First-principles data

formula  space group  case  method  remark  orbital MR (B ⊥ I, Bλ = 100 T nm, three-axis average) [%]  orbital MR (B ⊥ I, Bλ = 1000 T nm, three-axis average) [%]  relative resistivity change from orbital motion in a longitudinal magnetic field, averaged over three axes at Bℓ = 100 T nm [%]  relative resistivity change from orbital motion in a longitudinal magnetic field, averaged over three axes at Bℓ = 1000 T nm [%]
intermetallic Pd$_3$Bi  #51  r2SCAN-relaxed structure, c < b < a  r2SCAN + Boltzmann transport with a constant mean free path  not checked against measurements  2.8  57  1.5  20
B2 RuHf  #221  cell and coordinates from the r²SCAN meta-GGA  PBEsol + Boltzmann transport with a constant mean free path  not checked against measurements  1.2  39  0.062  0.99
NiLaPO  #129  cell and coordinates from the r²SCAN meta-GGA  r2SCAN + SOC + Boltzmann transport with a constant mean free path  not checked against measurements  0.46  27  0.14  4.4
B2 AuLu  #221  cell and coordinates from the r²SCAN meta-GGA  HSE06 + Boltzmann transport with a constant mean free path  not checked against measurements  0.88  22  0.25  5.9
intermetallic Sc$_6$Pb$_5$  #72  r2SCAN-optimized geometry with lattice parameters c < a < b  PBEsol + Boltzmann transport with a constant mean free path  not checked against measurements  5.1  110  2.1  27
platinum digermanide  #58  r2SCAN-optimized geometry with lattice parameters c < a < b  r2SCAN + SOC + Boltzmann transport with a constant mean free path  not checked against measurements  2.0  59  0.48  12
hexagonal NiMg$_2$  #180  cell and coordinates from the r²SCAN meta-GGA  r2SCAN + Boltzmann transport with a constant mean free path  not checked against measurements  7.0  140  4.0  55
BaMg4Ge3  P4/mmm  r2SCAN structure  LAK + Boltzmann transport with a constant mean free path  not checked against measurements; its Fermi surface is small, so slight doping could change this greatly  5.9  200  0.23  1.4
intermetallic Lu$_2$Cu$_2$In  #127  cell and coordinates from the r²SCAN meta-GGA  LAK + Boltzmann transport with a constant mean free path  not checked against measurements  3.0  45  1.1  16
intermetallic ScZn$_2$  #194  cell and coordinates from the r²SCAN meta-GGA  r2SCAN + Boltzmann transport with a constant mean free path  not checked against measurements  4.5  75  2.4  32
platinum phosphide Pt$_5$P$_2$  #15  crystal structure from r²SCAN, cell edges b, c, a in order of increasing length  LAK + Boltzmann transport with a constant mean free path  not checked against measurements  4.3  92  1.8  33
intermetallic Pt$_2$ZrIn  #225  cell and coordinates from the r²SCAN meta-GGA  LAK + Boltzmann transport with a constant mean free path  not checked against measurements; the lattice has imaginary phonons at 295 K in one or more functionals  1.5  46  0.92  18
rock-salt TiC  Fm-3m  r2SCAN structure  HSE06 + Boltzmann transport with a constant mean free path  not checked against measurements  1.0  51  0.088  1.6
calcium gold germanide CaAu$_2$Ge$_2$  #139  cell and coordinates from the r²SCAN meta-GGA  PBEsol + Boltzmann transport with a constant mean free path  not checked against measurements  1.0  26  0.25  7.8
intermetallic LaZn$_5$  #191  cell and coordinates from the r²SCAN meta-GGA  PBEsol + Boltzmann transport with a constant mean free path  not checked against measurements  1.9  44  0.80  16
SrPb3  Pm-3m  r2SCAN structure  HSE06 + Boltzmann transport with a constant mean free path  not checked against measurements; the lattice has imaginary phonons at 295 K in one or more functionals  7.4  150  2.5  22
intermetallic MoAl$_{12}$  #204  cell and coordinates from the r²SCAN meta-GGA  HSE06 + Boltzmann transport with a constant mean free path  not checked against measurements  4.3  100  2.5  40
MgCu2  Fd-3m  r2SCAN structure  r2SCAN + Boltzmann transport with a constant mean free path  not checked against measurements  3.1  53  1.3  23
CrB-type niobium monoboride  -  r2SCAN-optimized geometry with lattice parameters c < a < b  r2SCAN + SOC + Boltzmann transport with a constant mean free path  not checked against measurements  1.3  49  0.80  27
intermetallic ScNiSn  #62  r2SCAN cell and atomic positions, with c > a > b  r2SCAN + SOC + Boltzmann transport with a constant mean free path  not checked against measurements  2.6  47  0.97  15
barium chromium nitride Ba$_3$CrN$_3$  #176  cell and coordinates from the r²SCAN meta-GGA  LAK + Boltzmann transport with a constant mean free path  not checked against measurements; the structure isn't fully relaxed  0.54  43  0.36  23
intermetallic Y$_3$Tl$_5$  #63  r2SCAN cell and atomic positions, with c > a > b  LAK + Boltzmann transport with a constant mean free path  not checked against measurements  4.9  79  2.1  24
zirconium aluminum carbide Zr$_3$Al$_3$C$_5$  #194  cell and coordinates from the r²SCAN meta-GGA  PBEsol + Boltzmann transport with a constant mean free path  not checked against measurements  0.77  46  0.024  0.84
B19 MoIr  Pmma  r2SCAN structure, axes b < a < c  PBEsol + Boltzmann transport with a constant mean free path  not checked against measurements  0.94  21  0.27  5.3
La2Ni5C3  P4/mbm  r2SCAN structure  PBEsol + Boltzmann transport with a constant mean free path  not checked against measurements  4.4  99  1.9  21
LaRh2Si2  I4/mmm  r2SCAN structure  r2SCAN + Boltzmann transport with a constant mean free path  not checked against measurements  0.83  26  0.32  11
intermetallic Sr$_5$Sn$_3$  #140  cell and coordinates from the r²SCAN meta-GGA  LAK + Boltzmann transport with a constant mean free path  not checked against measurements; the structure isn't fully relaxed; its Fermi surface is small, so slight doping could change this greatly  4.1  150  0.52  4.8
hafnium rhenium silicide HfReSi  #189  cell and coordinates from the r²SCAN meta-GGA  r2SCAN + SOC + Boltzmann transport with a constant mean free path  not checked against measurements  1.7  45  0.83  16
Sc5Ge3  P63/mcm  r2SCAN structure  LAK + Boltzmann transport with a constant mean free path  not checked against measurements  2.1  47  0.73  14
HfGeTe  #129  cell and coordinates from the r²SCAN meta-GGA  HSE06 + Boltzmann transport with a constant mean free path  not checked against measurements  3.6  110  3.1  57
Ba3Al2Ge2  Immm  r2SCAN structure, axes a < b < c  PBEsol + Boltzmann transport with a constant mean free path  not checked against measurements  1.4  48  0.47  6.0
B2 ZnSc  #221  cell and coordinates from the r²SCAN meta-GGA  LAK + Boltzmann transport with a constant mean free path  not checked against measurements  0.86  19  0.18  3.5